S4 Se2 W3 [#156]
functional: r²SCAN+rVV10
electron effective mass: 0.45 m_e